Computed values

Formula	Functional	Remark	Result
amorphous Ge31As27Te28.1Se13.9	HSE06	a learned potential made the glass	calculated energy gap excluding band tails 1.47 eV
non-crystalline (SiO2)0.585(K2O)0.17(MgO)0.246	r2SCAN+rVV10	a learned potential made the glass	density 2.418 g/cm3; E 50.9 GPa; average cation coordination number 4.85; average bond length 2.183 angstrom; per-atom formation energy -2.85 eV/atom
amorphous Si-Al-B-O-N (cation ratio Si:Al:B = 75:19:6, N/(N+O) = 0.08)	r2SCAN with HSE06's shift	a learned potential made the glass	calculated E_Tauc 6.42 eV; index of refraction at 633 nm 1.528
non-crystalline Si0.81Ca0.19O1.45N0.24	r2SCAN with HSE06's shift	a learned potential made the glass	calculated E_Tauc 5.78 eV; index of refraction at 633 nm 1.607